Calculated properties

According to GFN1-xTB (tight binding), SnGeSi (C2/m, monoclinic) (biaxially strained by -1.6% in the (100) plane) has a min. optical phonon freq. at Γ (imag. as negative) of 45.48 cm^-1.
According to GGA-PBEsol, Zr2S (P63/mmc, hexagonal) has a min. optical phonon freq. at Γ (imag. as negative) of 77.81 cm^-1.